Calculated properties

outward hopping of atomic chlorine at Si-terminated tetragonal WSi2(112), 1.2 Cl atoms/nm², from its most stable site 2.15 to 4.3 Å deep to that on the surface
functional: RPBE on rescaled rev-vdW-DF2 geometries
remark: not checked against measurements; metastable, as a structure with a displaced host atom lies lower; the saddle leads to a state with a displaced host atom; not the effective barrier, as the route passes a lower minimum that would trap the atom
energy of the saddle point relative to the starting site (without zero-point energy): 0.16 eV

NH2-terminated α-cristobalite SiO2(101) at 4.9 NH2 nm⁻², etch step (*O)3Si(NH2) + H2O(g) → (*O)2Si(NH2)(OH) + *OH (H2O breaking the Si-O back bond), 1.63 nm² cell
functional: r2SCAN+rVV10
remark: not checked against measurements; the surface is metastable, as it has a lower form
adsorption energy before reaction (negative if bound): -0.55 eV
reaction energy (from the separated reactants to the product): -0.16 eV

polar orthorhombic (Pca21) HfO2 with Lu on 6.25% of the cation sites and compensating vacancies on 1.56% of the O sites, (111) film at -2% biaxial strain, one quasi-random Hf30Lu2O63 cell, uniform polarization reversal with oxygen crossing the cation planes, through Pbcm
functional: LDA
remark: not checked against measurements
switching barrier: 143.8 meV per formula unit
energy of the reversed state relative to the start, with the dopants left in place: 8.3 meV per formula unit
spontaneous polarization (half the charge switched along c): 66.0 μC/cm²

clean Al(111), ordered monolayer of the carboxylic acid C7HF5O2 (R-COOH → RCOO* + ½ H2, R = pentafluorophenyl)
functional: BEEF-vdW on rev-vdW-DF2 geometries
remark: not checked against measurements; a thicker slab binds a little more weakly; a small difference, which magnifies errors
reaction energy per added molecule (on going from 2.90 to 3.63 per nm², negative if favourable): -2.9 eV
reaction energy per added molecule (on going from 3.63 to 4.15 per nm², negative if favourable): -1.7 eV

Zr(NMe2)4 adsorbed on hydroxylated monoclinic HfO2(001), with 7.6 bridging OH per nm², coverage 0.95 per nm², intact
functional: HSE06-D3//r2SCAN+rVV10
remark: not checked against measurements; at best metastable, as a reacted form is lower in r2SCAN+rVV10
adsorption energy (negative if bound): -2.54 eV

amorphous TiSi2O6, one N2 molecule, at one cell's bottleneck, in a ring of 2 Ti, 4 Si and 6 O atoms, centred 2.24 Å from the nearest atom of the undisturbed glass, closest contact N to O 2.55 Å
functional: r2SCAN+rVV10
remark: not checked against measurements; a learned potential made the glass; bonds of the glass change
barrier to permeation (highest point of the easiest path through the glass, relative to the free gas): 0.93 eV
barrier to diffusion (highest point of the easiest path through the glass, relative to the lowest site): 1.23 eV
zero-point correction to the barrier to permeation: 0.05 eV

uncharged 180° domain wall in an NbOI2-type monolayer of NbOClBr (Cl and Br on alternate bridges, with the metals paired across Cl), started within a pair of chains, two walls per 2 cells
functional: LDA
remark: not checked against measurements; the wall may be at a saddle, and functionals differ widely
wall energy (negative if stripes are preferred): 0.08 meV/Å
peak polar displacement between the walls as a share of the uniform layer's: 0.34

hydroxylated (0001) surface of α-Al2O3 with a bridging OH density of 15.3 nm⁻², reaction O-H* + O-Hf(OH)3* → (O)2Hf(OH)2* + H2O (condensation; following O-H* + HfCl4 → O-HfCl3* + HCl and then O-HfCl3* + H2O → O-HfCl2(OH)* + HCl and then O-HfCl2(OH)* + H2O → O-HfCl(OH)2* + HCl and then O-HfCl(OH)2* + H2O → O-Hf(OH)3* + HCl; the grafted Hf is bonded to one O and two OH of the surface), 1.37 nm² cell
functional: ωB97M-V//r2SCAN+rVV10
remark: not checked against measurements
reaction energy (to the separated products, at the best site found): 1.11 eV

beta-Si3N4, O substitutional on N paired with a B substitutional on Si, on the N site with 3 Si neighbours at a mean 1.74 Å, net spin 1 μB at charge -1 and 0 μB at charge -2, in a metastable form at charge -1
functional: HISS
remark: one charge is never the lowest (negative U); the pair isn't bound at some charges; this method missed its lab check
transition level above valence band (-1/-2): 4.73 eV
transition level below conduction band (-1/-2): 1.90 eV

Si(100)-(2×1)-H phase with all dimers doubly occupied as H–Si–Si–H, gain peak (mostly the umbrella of CH3 bonded to C) in the infrared difference spectrum (after less before, reacting groups only, field normal to the surface, 20 cm-1 line width) of the step Si-H* + Si(nPr)Cl3 → Si-Si(nPr)Cl2* + HCl, 1.2 nm² cell
functional: r2SCAN+rVV10
remark: not checked against measurements; the product may have lower forms
infrared intensity gained (per cell, as that of one line of the same height): 2.5 km/mol

non-crystalline In-Zn oxide of metal composition In:Zn = 2:1, O atom (neighbours In at 2.07 Å (which has 5 O), In at 2.13 Å (5 O), In at 2.17 Å (5 O), In at 2.42 Å (6 O); 3.99 Å from the defect) at an O vacancy (charge +2; the missing O was bonded to 2 In and 1 Zn; nearest metals Zn at 1.5 Å, In at 2.1 Å, Zn at 2.7 Å, In at 2.9 Å and Zn at 3.1 Å)
functional: HSE06 on r2SCAN geometries
remark: such values missed their lab check; a learned potential made the glass
quadrupole coupling C_Q of ¹⁷O: 3.07 MHz
field-gradient asymmetry η: 0.48

SiH3SiH2 adsorbed on the silicon-terminated (112) face of tetragonal MoSi2 already covered with 5.6 iodine atoms per square nanometer, 1.24 nm² cell
functional: optB88-vdW//rev-vdW-DF2
remark: the same calculation in rev-vdW-DF2 missed its lab check on clean surfaces; the surface itself rearranges; the layer rearranges into a higher form than its reference, and a lower one may exist; the search may have missed a lower arrangement of the layer
formation energy (against SiH4(g) and H2(g)): -0.06 eV
change in adsorption energy from the clean surface (positive if weaker): 0.87 eV

zinc-blende CdS (F-43m), K on Cd's site, with chemical potentials relative to the elements of 0 eV for K and 0 eV for Cd
functional: r2SCAN with HSE06 band edges
remark: not checked against measurements
formation energy with Fermi level at valence band top (charge +1): 1.02 eV
formation energy with Fermi level at valence band top (charge -1): 1.95 eV
formation energy with Fermi level in mid gap: 0.90 eV

m-ZrO2, Te substitutional on O, charge -1, spin 1/2, on the O site with 3 Zr at a mean 2.09 Å, about C1 symmetry, nucleus: Zr with 7 O at 2.04 to 2.30 Å, 3.07 Å from the atom with the most spin
functional: DD-PBE0 on HSE06 geometries
remark: not checked against measurements
quadrupole coupling eQVzz/h of ⁹¹Zr: 4.58 MHz

non-crystalline In-Zn oxide of metal composition In:Zn = 1:2, Zn atom (bonded to 4 O; 2.38 Å from the defect) at interstitial H (charge +1; as a hydroxyl; nearest metals Zn at 2.3 Å, Zn at 2.4 Å, Zn at 2.6 Å, Zn at 2.6 Å and Zn at 2.6 Å)
functional: r2SCAN
remark: not checked against measurements; a learned potential made the glass; without the cell's charged background, about 0.2 eV higher per unit of positive charge; with the core hole its sign may differ
initial-state Zn 1s binding-energy shift (relative to its element's mean in the defect-free film): 0.17 eV
initial-state Zn 1s binding-energy shift (relative to the same atom without the defect): 0.35 eV

conversion of the ring species cyclo[C(O)CCH2CHCHCHCHCH]* to cyclo[C(O)CCH2CHCHCCHCH]* with release of H* onto Rh(100)
functional: rev-vdW-DF2
remark: this method missed its lab check
activation barrier from the adsorbed reactant: 0.52 eV